Computed values

zinc-blende cadmium sulfide in F-43m
functional: PBE
calculated direct gap Eg,dir: 1.134 eV
experiment: band gap = 2.42 eV (sphalerite, 298 K)

lithium silver chloride (Li3AgCl4) in Pm-3m
functional: PET-OMAD-S (machine-learned potential)
atomic volume: 18.0 Å³/atom

WVCO in R3m
functional: PBE
DOS within ~0.2 eV of EF: 0.461 states/eV per atom
mean magnitude of the group velocity on the Fermi surface: 4.195 10⁵ m/s

3C-SiC in F-43m, +0.8% uniaxial strain along [110]
functional: rSCAN
direction-averaged hole mass mh (harmonic mean): 0.478 m_0
E_strain: 0.984 meV per atom
σ_uniaxial (tensile > 0): 3.879 GPa
experiment: unstrained SiC (3C, F-43m): hole mass = 0.45 m_e

B2NP in P-4m2, ε_biax = -1% in the (001) plane
functional: PBEsol
atomic volume: 8.4 Å³/atom

TiSiC2 in R3m
functional: PBE0
calculated E_gap: 2.75 eV

AlBN2 in Cm, ε_biax = +1% in the (001) plane
functional: rev-vdW-DF2
isotropic shear modulus μ (Hill approximation): 95.95 GPa
VRH-averaged elastic modulus E: 248.3 GPa
E_strain: 2.791 meV per atom
half-trace of the in-plane stress tensor (compression negative): 4.948 GPa
Poisson's ratio (Hill): 0.294

rock-salt titanium nitride, +2% [111] uniaxial strain
functional: PBE
ρλ perpendicular to the c-axis: 5.859 10⁻¹⁶ Ω m²
(ρλ)_c: 6.286 10⁻¹⁶ Ω m²